Simulation summary

tetragonal Ta2Au3 (I4/mmm, tetragonal), uniaxial [100] strain of +2%, laterally clamped | PBEsol (remark: doubtful) | E_strain: 6.292 meV atom⁻¹
rhombohedral Ca2OsBiO6 (R-3, rhombohedral), (0001) biaxial strain, ε = -1% | SevenNet-0 (machine-learned potential) | E_strain: 1.924 meV atom⁻¹ | mean in-plane stress (negative in compression): -2.187 GPa
monoclinic AuCl3 (P21/c, monoclinic), [100] axis strained uniaxially by -1% | rev-vdW-DF2 | E_strain: 0.165 meV atom⁻¹ | uniaxial stress σ (positive in tension): -0.182 GPa
tetragonal Mn2FeCoC4 (I-4, tetragonal), uniaxial [001] strain of -3.6%, laterally clamped | HSE06 (remark: doubtful) | E_strain: 8.171 meV atom⁻¹ | uniaxial stress σ (positive in tension): -7.001 GPa
BiNbO4 (P-1), -0.5% biaxial strain in the (010) plane | r2SCAN | E_strain: 0.558 meV atom⁻¹ | mean in-plane stress (negative in compression): -0.956 GPa
orthorhombic WTeO6 (Cmmm, orthorhombic), (100) biaxial strain, ε = +1.6% | PBEsol | E_strain: 10.14 meV atom⁻¹ | mean in-plane stress (negative in compression): 6.937 GPa
Cs2K4I5Br (Amm2), +3.6% shear strain between [001] and [010] | PET-OMat-S+D3(BJ) (machine-learned potential) | E_strain: 0.443 meV atom⁻¹ | stress in shear: 0.086 GPa
ordered inverse spinel Zn2TiO4, (001) biaxial strain, ε = +0.75% | r2SCAN | E_strain: 0.712 meV atom⁻¹ | mean in-plane stress (negative in compression): 1.421 GPa
Li3N (P6/mmm), -2% biaxial strain in the (0001) plane | PBEsol | E_strain: 4.518 meV atom⁻¹ | mean in-plane stress (negative in compression): -3.503 GPa
WC-type RuB, [11-20] axis strained uniaxially by -0.8% | PET-OMAD-S (machine-learned potential) | E_strain: 0.909 meV atom⁻¹ | uniaxial stress σ (positive in tension): -3.537 GPa
tetragonal CaFe2Si2 (I4/mmm, tetragonal), [001] axis strained uniaxially by -1% | SOGGA11 | E_strain: 0.589 meV atom⁻¹ | uniaxial stress σ (positive in tension): -0.730 GPa
tetragonal RhNi4 (I4/mmm, tetragonal), +2% biaxial strain in (001), no Poisson relaxation | SevenNet-l3i5 (machine-learned potential) | E_strain: 12.13 meV atom⁻¹ | mean in-plane stress (negative in compression): 8.012 GPa
scheelite-type ScVO4 (I41/a), -1.6% uniaxial strain along [110] | r2SCAN | E_strain: 0.797 meV atom⁻¹ | uniaxial stress σ (positive in tension): -1.325 GPa
trigonal B4P3As (P3m1, trigonal), [11-20]–[1-100] shear strain: +2.4% | GFN1-xTB (tight binding) | E_strain: 3.131 meV atom⁻¹ | stress in shear: 3.410 GPa
Ga4Te2SeS (Pm), +1% uniaxial strain along [010] | rev-vdW-DF2 | E_strain: 0.663 meV atom⁻¹ | uniaxial stress σ (positive in tension): 0.554 GPa
high-pressure clinoenstatite (MgSiO3) (C2/c), -1% biaxial strain in the (100) plane | PET-MAD-S 1.6 (machine-learned potential) | E_strain: 1.724 meV atom⁻¹ | mean in-plane stress (negative in compression): -2.799 GPa